Computed values

compound  symmetry  case  method  workfunction [eV]
RuMo5  P-3m1  (10-13) surface  r2SCAN+rVV10  4.60